Calculated properties

## rhombohedral NaOsWO₆ (R3)
DFT-HSE06 results
density: 7.49 g/cm³

## trigonal Co₂Pd₆B (P3̄m1)
DFT-r2SCAN results
density: 10.24 g/cm³
energy above competing phases: 113 meV/atom
cohesive energy: 4.51 eV/atom
states at Fermi level: 0.60 per eV per atom

## monoclinic MgZr₂O₅ (C2/m)
DFT-r2SCAN results
density: 4.74 g/cm³
energy above competing phases: 142 meV/atom
cohesive energy: 6.82 eV/atom

## Mg6TcO8 (Fm-3m)
DFT-r2SCAN results
density: 4.06 g/cm³
energy above competing phases: 28 meV/atom
cohesive energy: 5.30 eV/atom

## triclinic Cu₂ZrGeO₆ (P1)
DFT-r2SCAN results
density: 5.86 g/cm³
energy above competing phases: 164 meV/atom
cohesive energy: 5.27 eV/atom

## Fe2OsAl (Imma)
DFT-r2SCAN results
density: 10.53 g/cm³
energy above competing phases: 79 meV/atom
cohesive energy: 5.42 eV/atom
states at Fermi level: 0.42 per eV per atom

## tetragonal ZnSnP₂ (P4̄m2)
DFT-r2SCAN results
density: 4.53 g/cm³
energy above competing phases: -24 meV/atom
cohesive energy: 3.14 eV/atom
experimental value: ZnSnP2 (chalcopyrite, I-42d): density = 4.52 g/cm³ (298 K, X-ray)

## monoclinic Zn₅O₄ (Pc)
DFT-r2SCAN results
density: 5.91 g/cm³
energy above competing phases: 28 meV/atom
cohesive energy: 3.51 eV/atom
states at Fermi level: 0.04 per eV per atom

## orthorhombic PtSn₄ (Ccce)
DFT-r2SCAN results
density: 9.29 g/cm³
cohesive energy: 3.96 eV/atom
states at Fermi level: 0.288 per eV per atom

## trigonal Co₂TeO₆ (P3̄1m)
r2SCAN+rVV10 results
density: 5.83 g/cm³
energy above competing phases: 79 meV/atom
cohesive energy: 4.47 eV/atom

## orthorhombic Mn₂TeO₆ (Pbcn)
DFT-r2SCAN results
density: 5.78 g/cm³
cohesive energy: 4.43 eV/atom
states at Fermi level: 0.185 per eV per atom
experimental value: Mn2TeO6 (trirutile, P42/mnm): density = 5.72 g/cm³ (powder, X-ray density)

## cubic Sr₂TiReO₆ (Fm3̄m)
DFT-r2SCAN results
density: 6.86 g/cm³
energy above competing phases: 18 meV/atom
cohesive energy: 6.18 eV/atom

## orthorhombic AuCAs (Cmcm)
r2SCAN+rVV10 results
density: 9.57 g/cm³
energy above competing phases: 231 meV/atom
cohesive energy: 4.64 eV/atom
states at Fermi level: 0.26 per eV per atom

## trigonal NiSi₃ (P3̄m1)
DFT-r2SCAN results
density: 3.99 g/cm³
energy above competing phases: 7 meV/atom
cohesive energy: 4.92 eV/atom
states at Fermi level: 0.20 per eV per atom

## monoclinic CaCu₂O₃ (C2/c)
DFT-r2SCAN results
density: 5.18 g/cm³
cohesive energy: 4.61 eV/atom

## cubic Li₂PmTl (Fm3̄m)
r2SCAN+rVV10 results
density: 7.36 g/cm³
states at Fermi level: 0.197 per eV per atom

## orthorhombic Al₂HfTe₅ (Cmcm)
r2SCAN+rVV10 results
density: 5.25 g/cm³
energy above competing phases: 43 meV/atom
cohesive energy: 3.99 eV/atom
states at Fermi level: 0.09 per eV per atom

## orthorhombic ZrTiCr₂Ge₂ (Pmn2₁)
DFT-r2SCAN results
density: 6.60 g/cm³
energy above competing phases: 51 meV/atom
cohesive energy: 4.68 eV/atom
states at Fermi level: 0.54 per eV per atom

## monoclinic AuRhGe₂S₆ (C2/c)
r2SCAN+rVV10 results
density: 5.35 g/cm³
energy above competing phases: 193 meV/atom
cohesive energy: 3.86 eV/atom
states at Fermi level: 0.20 per eV per atom

## HfFe4Al8 (I4/mmm)
DFT-r2SCAN results
density: 5.67 g/cm³
energy above competing phases: -38 meV/atom
cohesive energy: 4.50 eV/atom
states at Fermi level: 0.40 per eV per atom

## Au2ScRuO6 (Imma)
r2SCAN+rVV10 results
density: 8.62 g/cm³
energy above competing phases: 53 meV/atom
cohesive energy: 4.94 eV/atom
states at Fermi level: 0.25 per eV per atom

## monoclinic Nb₆Mn₆ZnGaSi₄ (C2/m)
DFT-r2SCAN results
density: 7.37 g/cm³
energy above competing phases: 79 meV/atom
cohesive energy: 4.91 eV/atom
states at Fermi level: 0.51 per eV per atom

## monoclinic La₃Si₃Sb (C2/m)
DFT-r2SCAN results
density: 5.25 g/cm³
energy above competing phases: 72 meV/atom
cohesive energy: 4.96 eV/atom
states at Fermi level: 0.48 per eV per atom

## orthorhombic Ba₂SiO₄
DFT-r2SCAN results
density: 5.44 g/cm³
cohesive energy: 6.14 eV/atom
experimental value: density = 5.4 g/cm³